* monolayer MoS2, after replacing 5.7 S per nm² by 2 O each, 1.40 nm² cell: HSE06//r2SCAN+rVV10 (remark: a rebuilt layer, which a real surface needn't reach) E_HOMO of the slab (vs. vacuum level) -7.61 eV, CBM of the slab vs. vacuum -6.44 eV